baddeleyite (zirconium dioxide), Sr_Zr, charge -1, spin 1/2, about C1 symmetry, nucleus: Zr with 7 O at 2.05 to 2.25 Å, 3.14 Å from the atom with the most spin
functional: HSE06
remark: this charge is never the stable one; the isotropic part is numerically unsure by about 3 MHz; the isotropic part lacks core polarization
principal ⁹¹Zr hyperfine value (smallest in size): 3.90 MHz
principal ⁹¹Zr hyperfine value (middle in size): 3.98 MHz
principal ⁹¹Zr hyperfine value (largest in size): 4.38 MHz

the aqueous cleavage of the Zr-O bond of ZrF3-OZr(OH)3 (a cluster model of ZrO2) by HF with H3O⁺, 3 further explicit waters, etchant at 1 mol/L, its parts already together, a path on which the metal first binds the new group
functional: ωB97M-V/C-PCM//B3LYP-D4
remark: this method missed its lab check; the change with temperature is unreliable; the metal has fewer neighbors than in many solids, so may react far more easily than its film; the metal may hold too few waters; ωB97M-V's barriers on metals are below measured ones; forms with a further bridge, which can be much lower, were left out
log10 of the Eyring rate per bond in s⁻¹ (80 °C, 1 mol/L of preassociated etchant): 8.0

BH3* → BH2* + H* on acac-precovered Ir(111) (1.9 acac/nm²), 1.61 nm² cell, acac: acetylacetonate
functional: harmonic transition-state theory on rev-vdW-DF2
remark: this method missed its lab check on clean surfaces' barriers; any barrier to entering the layer is left out; the saddle is mainly another motion than the bond's breaking; further bonds break past the saddle
log10 of the reaction probability per collision from the gas (300 °C, if the layer doesn't block it): 0.0

gas-phase abstraction Ru(cod)(CO)3 + H → Ru(cyclo[CH2CH2CHCHCH2CHCHCH])(CO)3 + H2, cod: 1,5-cyclooctadiene
functional: ωB97X-D3(BJ)
Hirshfeld charge on the Ru in the first product: 0.29 e
H-H distance (new bond in the second product): 0.76 Å
H-H Mayer bond order (new bond in the second product): 1.00

amorphous In-Zn-O with In:Zn = 1:1, O atom (bonded to 2 In and 2 Zn; 2.96 Å from the defect) at an O vacancy with one H 2.3 Å away (charge -1; as H on metal; the missing O was bonded to 1 In and 3 Zn; the metals nearest to the vacant site are In at 1.9 Å, Zn at 2.0 Å, Zn at 2.2 Å, Zn at 2.2 Å and In at 3.0 Å)
functional: r2SCAN
remark: such values missed their lab check; a learned potential made the glass; it may ionize in a larger cell; metals trap two of the electrons, and in HSE06 such forms are almost never as stable as charge +1
quadrupole coupling C_Q of ¹⁷O: 2.95 MHz
field-gradient asymmetry η: 0.79

otherwise H-passivated 3C-SiC(001)-2×1, reaction C2H4(g) → C2H4* (addition to dangling bonds; one C atom bonds to each site) at the two atoms of one dimer (bare Si and bare Si), 1.52 nm² cell
functional: r²SCAN+rVV10
remark: this method missed its lab check on barriers; a spin crossing wasn't calculated; no saddle was found; the barrier from the intact adsorbed state is unknown
activation barrier (from the start of the path): 0.00 eV

HfSi growth by thermal ALD from sequential pulses of HfCl4 and SiH4 on Si-terminated HfSi(210) (indexed with b < c < a), doses: 10 Pa for 2 s then 100 Pa for 10 s, with 5 s purges
functional: a mean-field microkinetic model on r²SCAN+rVV10//rev-vdW-DF2 (worse than guessing on published processes)
remark: this model missed its lab check; no growth of HfSi; that may be false, as this functional puts deposition too far uphill
net Hf growth per cycle (100 °C): 0.00 atoms/nm²
net Si growth per cycle (100 °C): 0.00 atoms/nm²
net Hf growth per cycle (200 °C): 0.00 atoms/nm²
net Si growth per cycle (200 °C): 0.00 atoms/nm²
net Hf growth per cycle (300 °C): 0.00 atoms/nm²
net Si growth per cycle (300 °C): 0.00 atoms/nm²

IGZO (InGaZnO4) (No. 10), Al_Ga-Vac_Zn associate, with its cations ordered, net spin 1 μB at charge -1 and 0 μB at charge -2
functional: r²SCAN + one-dimensional multiphonon theory with HSE06 coupling
remark: one charge is never the lowest (negative U); from an extrapolated curve; near or past the s-wave limit, so it only shows fast capture; such values missed their lab check badly, and real capture can be far faster
direct multiphonon capture cross-section at 300 K (hole capture at charge -2): 3.7e-14 cm²

unsupported (001) nanosheet comprising 3 cationic layers of orthorhombic Pca21-Hf0.5Zr0.5O2, polar axis c, Hf and Zr in alternate planes, with 1 × (F⁻ added on the positive face and O replaced by F on the negative face) per 26 Å² cell
functional: PBEsol on r²SCAN+rVV10 geometries
remark: not checked against measurements; the bare film is only metastable
energy change from the bare film (per pair of charges put on the faces, taking up HF and giving off H2O, negative if favorable): -3.825 eV

the aqueous cleavage of the Si-N bond of SiF3-NHSiH3 (a cluster model of silicon nitride) by OH⁻, 4 further explicit waters, etchant at 1 mol/L, an alternative to the lowest path found, associative path
functional: r²SCAN-D4/SMD//B3LYP-D4
remark: this method missed its lab check; ωB97M-V's Si-N barriers are far below those from measured etch rates
Gibbs energy barrier at 25 °C (largest rise from the reactants or any minimum reached first): 45.5 kJ/mol

amorphous In-Ga-O with In:Ga = 1:2, O atom (bonded to 1 In and 2 Ga; 2.94 Å from the defect) at interstitial H (charge +1; as a hydroxyl; nearest metals In at 2.5 Å, In at 2.5 Å, In at 2.7 Å, Ga at 2.7 Å and Ga at 2.7 Å)
functional: LAK on r²SCAN geometries
remark: such values missed their lab check; a learned potential made the glass
quadrupole coupling C_Q of ¹⁷O: 5.02 MHz

zinc-blende GaP (F-43m), O on P's site next to S on P's site, charge +1, spin 1/2, about Cs symmetry, nucleus: P with 4 Ga at 2.36 Å, 5.98 Å from the atom with the most spin, mean of 2 alike
functional: HSE06
remark: this charge is never the stable one; the isotropic part lacks core polarization
principal ³¹P hyperfine value (smallest in size): 37.2 MHz
principal ³¹P hyperfine value (middle in size): 38.2 MHz
principal ³¹P hyperfine value (largest in size): 54.0 MHz

β-Si3N4(0001) slab whose surface carries 6.0 F atoms and 6.0 NH species per nm², ligand transfer F* + SiHCl(CH3)2 → Cl* + SiHF(CH3)2, which hands Cl to a top Si atom (originally bonded to 3 N and 1 F), 1.50 nm² cell
functional: HSE06-D3(BJ)//r²SCAN+rVV10
remark: r2SCAN+rVV10 missed its lab check on barriers
activation barrier (from the adsorbed state): 2.33 eV
transition-state energy (relative to the separated reactants): 1.74 eV
reverse barrier (from the adsorbed products): 2.05 eV
overall barrier (largest rise from any state to a later one, desorption included): 2.33 eV

lithium fluoride (LiF) (No. 225), in tension along [111], other stresses relaxed
functional: r2SCAN
volume change (at 1% tensile strain): 0.7 %
volume change (at 2.5% tensile strain): 1.7 %
volume change (at 5% tensile strain): 3.6 %
volume change (at 7.5% tensile strain): 5.6 %
volume change (at 10% tensile strain): 7.8 %
volume change (at 12.5% tensile strain): 10.3 %

alpha-quartz silica, Hf_Si-Zr_Si associate, charge -1, spin 1/2, about C1 symmetry, nucleus: Zr with 4 O at 1.97 to 2.00 Å, part of the defect and with the most spin
functional: DD-PBE0 on HSE06 geometries
remark: hardly checked against measurements for such a metal; a lower, rearranged state exists; much of the isotropic part may be the PAW potential's error; the isotropic part is numerically unsure by about 3 MHz; the orbital term is left out, and may be large; the isotropic part lacks core polarization
isotropic ⁹¹Zr hyperfine coupling a: -209 MHz

cluster of 5 Al atoms on a MoSe2 monolayer, lowest form found, unreacted with the surface
functional: PBEsol
remark: the same calculation in r2SCAN+rVV10 missed its lab check
binding energy per atom against isolated adatoms (positive if bound): 0.78 eV
energy to detach one atom as an isolated adatom: 1.08 eV
energy per atom relative to the bulk metal: 1.48 eV
binding energy per atom against free atoms (positive if bound): 2.33 eV
energy to split into adsorbed clusters of 3 and 2 atoms: 2.20 eV

Ge(100)-(2×1), with one SH and one H on each dimer, and every SH on the same side of the row, band of the antisymmetric Hf-N stretch of N bonded to two C and Hf (mixed with the rock of CH3 bonded to N; symmetric N-C stretch of CH3 bonded to N; one mode per cell) at the reacting site after the step S-H* + Hf(NMe2)4 → S-Hf(NMe2)3* + HNMe2, 1.3 nm² cell
functional: rev-vdW-DF2
remark: the product may have lower forms
harmonic wavenumber: 533 cm-1

amorphous 2:3:1 indium-gallium-zinc oxide, In atom (neighbours O at 2.07, 2.09, 2.09, 2.16 and 2.59 Å; nearest metal Ga at 3.04 Å; 1.97 Å from the defect) at an O vacancy (charge +1; the missing O was bonded to 1 In and 2 Ga; nearest metals Ga at 1.8 Å, In at 2.0 Å, Ga at 2.2 Å, Zn at 3.0 Å and In at 3.2 Å)
functional: HSE06 on r²SCAN geometries
remark: a learned potential made the glass; this form is never the stable one in HSE06
net s spin on the atom (in its PAW sphere): 0.031 electrons
net p spin on the atom (in its PAW sphere): 0.036 electrons
net d spin on the atom (in its PAW sphere): 0.016 electrons

m-ZrO2 (111) slab in vacuum (P21/c, 6 cation layers), bare, doped with 1 Ge for Zr per 49 Å² cell, dopants in the middle layers
functional: r²SCAN+rVV10
remark: not checked against measurements
mean effective coordination number of Ge: 5.7
mean bond length of Ge: 1.931 Å
mean Bader charge of Ge: 2.49 e
mean change in the bond vectors far from the dopants: 0.04 Å

H_i near the interfaces of the ZrO2/SiO2/Si(001) stack, 0.7 Å into the amorphous SiO2 from interface 2, the first interface of SiO2 with ZrO2, bonded to 1 O at charge +1, bonded to 2 Zr at charge -1
functional: HSE06
remark: one site in one model; one charge is only metastable; the H stays a proton, with its electrons on the stack's own atoms; its depth differs with its charge; this method missed its lab check
transition level above valence band of Si (0/-1): -0.20 eV
transition level below conduction band of Si (0/-1): 1.33 eV
transition level above valence band of amorphous SiO2 (0/-1): 3.32 eV
transition level below conduction band of amorphous SiO2 (0/-1): 4.15 eV
transition level above valence band of amorphous ZrO2 (0/-1): 2.89 eV
transition level below conduction band of amorphous ZrO2 (0/-1): 2.17 eV

zinc-blende indium phosphide (No. 216), In_P, charge +2, spin 1, about C3v symmetry, nucleus: In with 4 In at 2.85 to 3.34 Å, part of the defect and with the most spin
functional: DD-PBE0 on HSE06 geometries
remark: the ground state is unsure; the isotropic part lacks core polarization
isotropic ¹¹⁵In hyperfine coupling a: -233 MHz
axial ¹¹⁵In hyperfine coupling b (A∥ = a + 2b): -78.0 MHz

first intermediate in Ge–Si bond rupture by aqueous OH⁻ attack on a Ge(SiH3)(OH)2–SiH3 cluster representing SiGe, 1 further explicit water, etchant at 1 mol/L, associative path; at this point: adduct
functional: ωB97M-V/SMD//B3LYP-D4
Ge-Si Wiberg bond order (bond to the leaving group): 0.93
intrinsic atomic orbital charge on the central Ge: 0.89 e
intrinsic atomic orbital charge on the leaving Si: 0.38 e

magnesium aluminate spinel (No. 227), Si_i, in the growth that favours it most, with chemical potentials relative to the elements of 0 eV for Si
functional: r²SCAN with HSE06 band edges
remark: a lower state may be missing; the guest may have taken a host atom's site; an unsure finite-size correction; not checked against measurements
formation energy with Fermi level at valence band top (charge +4): -10.15 eV
formation energy with Fermi level in mid gap: 4.22 eV

molybdenum mononitride (MoN) (No. 62), vacancy-mediated lanthanum diffusion, on Mo's site, paired with a vacancy of Mo, axes b < c < a
functional: r2SCAN
remark: not checked against measurements; the perfect host can distort, which makes this less sure; a structure wasn't relaxed in its final electronic state; activation energies built on it missed their lab check
migration barrier (along [010]): 3.48 eV
upper bound on the migration barrier (within the (100) plane): 4.27 eV
upper bound on the migration barrier (in all three dimensions): 4.31 eV
top of the highest hop in which the guest moves (above the lowest guest-vacancy pair): 0.18 eV

HF* dissociation step to F* + H* on IrAl(110), Al/Ir termination, 11.7 F per nm² precoverage, 1.02 nm² cell
functional: harmonic transition-state theory on rev-vdW-DF2
remark: this method missed its lab check on clean surfaces' barriers; the layer has a lower arrangement that the search missed; the surface itself rearranges; counts from the reactant's rearranged layer; the top may be too high, as its layer is in a higher form than the reactant's; may include a further rebuilding of the surface; any barrier to entering the layer is left out
log10 of the reaction probability per collision from the gas (300 °C, if the layer doesn't block it): -2.2

oxygen vacancy in 3:1:2 amorphous In-W-Zn oxide (In:W:Zn cation ratio), 24 sampled sites that can trap electrons, Fermi level at the conduction band minimum
functional: r2SCAN
remark: a learned potential made the glass; not checked against measurements; single trapped electrons weren't searched, and may be lower in hybrids
share of sites whose stable charge is 0: 50 %
share of sites whose stable charge is +2: 50 %

amorphous In2O3, O atom (bonded to 3 In; 2.81 Å from the defect) at two interstitial H from a split H2 (charge 0; as one H on metal and a hydroxyl; the metals nearest to either H are In at 1.9 Å, In at 2.1 Å, In at 2.6 Å, In at 2.6 Å and In at 3.1 Å)
functional: HSE06 on r²SCAN geometries
remark: such values missed their lab check; a learned potential made the glass; includes a lasting rearrangement of the glass
quadrupole coupling C_Q of ¹⁷O: 2.90 MHz

Si-O bond breaking by aqueous F⁻ etchant in the SiF3-OZr(OH)3 cluster model of Zr silicate, 3 further explicit waters, etchant at 1 mol/L, associative path
functional: ωB97M-V/SMD//B3LYP-D4
remark: this method missed its lab check; includes the metal's uptake of water; the metal may hold too few waters; forms with a further bridge, which can be much lower, were left out
Gibbs energy of the third intermediate relative to the separated reactants (adduct, 25 °C): -62.0 kJ/mol
Gibbs energy of the fourth transition state relative to the separated reactants (Si-O breaks, 25 °C): -23.3 kJ/mol
Gibbs energy of the product complex relative to the separated reactants (25 °C): -39.7 kJ/mol

YAl3N4 (Cm), K on Y's site, an ordered alloy
functional: DD-RSH-CAM
emission width at 300 K (electron capture at charge 0): 0.60 eV

a-TiSi2O6, one NO molecule
functional: transition-state theory on PBE0-D3(BJ) on r²SCAN+rVV10 geometries
remark: not checked against measurements; a learned potential made the glass; the search can miss sites where the gas takes an electron or reacts; uncertain by an order of magnitude or more; a real film may be far more permeable; in some cells the top is approximate, as no saddle converged
log10 of the permeability in mol/(m s Pa) (dilute gas, 200 °C, median over 5 cells): -25.6
log10 of the permeability in mol/(m s Pa) (dilute gas, 400 °C, median over 5 cells): -22.4
log10 of the permeability in mol/(m s Pa) (dilute gas, 900 °C, median over 5 cells): -19.2

SiH2Cl2 + GeH3 → SiH2Cl + GeH3Cl TS (abstraction, gas phase), doublet path
functional: ωB97X-D3(BJ)
magnitude of the imaginary frequency: 119 cm-1
Si-Ge distance (additional bond between the two reactants): 2.59 Å
Si-Ge Mayer bond order (additional bond between the two reactants): 0.54
total Hirshfeld charge on the first reactant's atoms: -0.14 e
net spin population on the first reactant's atoms: 0.70

reaction Ru(dmbd)(CO)3* → Ru(dmbd)(CO)2* + CO* on Al-terminated RuAl(100) precovered with 1.9 CH3CH(CH2)CH3 per nm², 1.61 nm² cell, dmbd: 2,3-dimethylbutadiene
functional: r²SCAN+rVV10//rev-vdW-DF2
remark: the same calculation in rev-vdW-DF2 missed its lab check on clean surfaces' barriers; the saddle has no imaginary mode on a rigid slab
activation barrier from the adsorbed reactant: 0.62 eV
energy of the transition state less that on the clean surface, both relative to the gas: -0.31 eV